Simulation summary

Task: estimate the PET-OMat-S (machine-learned potential) result for CaRuCu$_{2}$ in No. 160.
Answer: cell volume per atom 18.9 Å³ per atom

Task: estimate the r2SCAN result for BaZn$_{3}$ in No. 123.
Answer: ρ$_{0}$ × λ (∥ c) 23.74 10⁻¹⁶ Ω m²

Task: estimate the MS0 result for TaTiMo$_{10}$ in No. 12 (remark: doubtful: it includes the strain energy of another functional's geometry).
Answer: formation energy -0.11 eV per atom

Task: estimate the PBEsol result for RbKAuP in P21/m (remark: without LO-TO splitting).
Answer: ω$_{max}$(Γ) 316 cm-1

Q: What does PBEsol give for NbZrAg in No. 107?
A: The formation energy is 0.04 eV per atom.

Q: What does LDA give for Na$_{3}$Sr$_{3}$P$_{2}$Sb in No. 189?
A: The cell volume per atom is 25.6 Å³ per atom.

Task: estimate the r2SCAN result for LaYMo$_{2}$N$_{6}$ in No. 6 (uniaxial strain ε = -2.4% along [001]).
Answer: static k value 25.5

In the lab, RbCl (rock salt, Fm-3m) shows a band gap of 8.5 eV (mostly low-temperature values).
Task: estimate the HSE06 result for rubidium chloride (RbCl) in No. 194.
Answer: calculated VBM–CBM gap 5.79 eV

Task: estimate the rVV10 result for A15 V3Pb in Pm-3n.
Answer: formation energy 0.31 eV per atom

Task: estimate the r2SCAN result for CdZn$_{2}$SeTe$_{2}$ in No. 3.
Answer: calculated VBM–CBM gap 0.67 eV

Task: estimate the r2SCAN result for Li$_{3}$TaSe$_{4}$ in No. 215.
Answer: cell volume per atom 30.6 Å³ per atom

Q: What does HISS give for Sr$_{3}$BPO$_{3}$ in No. 194?
A: The calculated VBM–CBM gap is 3.28 eV.

Task: estimate the HSE06 result for Cu$_{2}$AlBS$_{4}$ in No. 82 (-0.8% (001) biaxial strain).
Answer: calculated smallest direct gap 3.074 eV, strain energy E$_{s}$ 0.797 meV/atom and average in-plane normal stress (+ tensile, − compressive) -0.989 GPa

Task: estimate the HSE06 result for Rh$_{2}$AgIn$_{3}$ in No. 123 (remark: without LO-TO splitting).
Answer: ω$_{max}$(Γ) 178 cm-1

Q: What does PBEsol give for V$_{2}$MoTi in No. 71?
A: The near-Fermi-level density of states (DOS, window half-width ≈ 0.4 eV) is 1.592 states/eV per atom and the maximum zone-centre vibrational frequency of the computational cell is 260.5 cm-1.

Q: What does r2SCAN give for Cs$_{2}$SrH$_{4}$ in No. 139?
A: The lowest optical phonon frequency at Γ (imaginary shown as negative) is 42.34 cm-1.